DFT results

formula & symmetry & case & method & remark & result \\
\hline
MnNbS4 & Amm2 & - & rev-vdW-DF2 & - & density of states within about 0.4 eV of the Fermi energy 0.502 states/eV per atom; largest local magnetic moment (spin contribution) 2.340 Bohr magnetons \\
ordered GeS$_{0.5}$Se$_{0.5}$ & - & ultrathin sheet, -1.2% biaxial strain in its plane & PBEsol & - & E$_{strained}$ − E$_{unstrained}$ 2.840 meV/atom; mean in-plane 2D stress (positive = tensile) -0.916 N/m \\
monoclinic BAlAsSb & Pm & - & WC & - & enthalpy of formation 0.16 eV per atom \\
trigonal Ge$_{2}$BiGaTe$_{5}$ & P3m1 & P3m1 order with 30% unlike pairs & rev-vdW-DF2 & - & mass per unit volume 6.732 g/cm3; nearest-neighbor distance averaged over all atoms 2.923 Å; a-axis length 4.211 Å; lattice constant c 34.11 Å \\
tetragonal Li$_{2}$TaNbO$_{6}$ & P4/m & at 10 GPa & MS2 & - & m$_{h}$* (harmonic average over directions) 1.777 m₀ \\
orthorhombic Mg$_{2}$TlAlCl$_{8}$ & Cmmm & - & PET-MAD-S 1.6 (machine-learned potential) & - & lowest zone-center optical phonon frequency (negative if imaginary) -43.61 cm⁻¹ \\
tetragonal ordered Hf$_{0.25}$Ti$_{0.75}$ & P4/mmm & +4.5% shear strain between [110] and [001] & AM05 & - & density of states within about 0.2 eV of the Fermi energy 1.684 states/eV per atom; E$_{strained}$ − E$_{unstrained}$ 6.856 meV/atom; shear component of the stress tensor 2.688 GPa \\
trigonal Ga$_{5}$AlN$_{6}$ & P3m1 & - & PBE+D3 & - & electron band mass 0.20 m₀ \\
hexagonal LuCuSn & P6$_{3}$mc & - & vdW-DF-C09 & - & atomic volume 19.9 Å3/atom \\
CdMg3O4 & Pm & - & PBEsol & - & atomic volume 12.9 Å3/atom \\
CoNi3GeSi3 & Pm & +3% biaxial strain in the (010) plane, other dimensions held & WC & - & density of states within about 0.2 eV of the Fermi energy 0.322 states/eV per atom \\
orthorhombic LiFeF$_{3}$ & Cmc2$_{1}$ & -1.2% biaxial strain in the (001) plane & LDA & - & atomic volume 9.6 Å3/atom \\
Sn3S2Se4 & P-3m1 & - & HSE06 & - & computed band gap 1.24 eV \\
BiRuO3 & R3c & - & rSCAN & doubtful: it includes the strain energy of another functional's geometry & enthalpy of formation -1.08 eV per atom \\
trigonal Al$_{4}$Te$_{2}$SeS & P3m1 & at 0.5 GPa & GW (G0W0 from PBE) & - & computed band gap 1.55 eV \\
monoclinic SnGe$_{2}$Si$_{3}$N$_{8}$ & Pm & at 5 GPa & PBEsol & - & low-frequency dielectric constant 10.8 \\